DFT results

strontium beryllium tin oxide (SrBe<sub>4</sub>SnO<sub>7</sub>) (P6<sub>3</sub>mc, no. 186), neutral point defect V<sub>O</sub>, O-rich growth conditions
functional: r2SCAN+rVV10
formation energy: 5.90 eV

AgZn19Ge20N40 (P1), neutral N vacancy, N-rich
functional: r2SCAN
formation energy: -0.21 eV

Sr<sub>8</sub>NiFe<sub>6</sub>RhO<sub>24</sub> (Pm-3m, no. 221), neutral point defect V<sub>O</sub>, O-rich growth conditions
functional: r2SCAN
formation energy: 0.87 eV

MgAl2O4 spinel (Fd-3m), neutral O vacancy, O-rich
functional: HSE06
formation energy: 6.91 eV

Ga2Ge2AsTe (P-3m1), neutral Ge vacancy, Ge-rich
functional: r2SCAN+rVV10
formation energy: 2.28 eV

AgCuWTe4 (I222), neutral Cu vacancy, Cu-rich
functional: r2SCAN+rVV10
formation energy: 1.03 eV

LiBa2OsO6 (Fm-3m), neutral O vacancy, O-rich
functional: r2SCAN
formation energy: 2.45 eV

Mn<sub>2</sub>FeSbO<sub>6</sub> (P2<sub>1</sub>/c, no. 14), neutral point defect V<sub>O</sub>, O-rich growth conditions
functional: r2SCAN+U
formation energy: 3.86 eV

magnesium aluminum zirconium nitride (MgAl<sub>2</sub>ZrN<sub>4</sub>) (P-3m1, no. 164), neutral point defect V<sub>N</sub>, N-rich growth conditions
functional: r2SCAN
formation energy: 3.74 eV

manganese scandium nitride (Mn<sub>3</sub>ScN<sub>4</sub>) (Pm-3m, no. 221), neutral point defect V<sub>N</sub>, N-rich growth conditions
functional: r2SCAN
formation energy: 0.68 eV

calcium zinc titanium oxide (CaZn<sub>3</sub>Ti<sub>4</sub>O<sub>12</sub>) (Im-3, no. 204), neutral point defect V<sub>O</sub>, O-rich growth conditions
functional: r2SCAN
formation energy: 5.54 eV

lithium iron aluminum oxide (Li<sub>2</sub>FeAlO<sub>4</sub>) (C222<sub>1</sub>, no. 20), neutral point defect V<sub>O</sub>, O-rich growth conditions
functional: r2SCAN+U
formation energy: 5.50 eV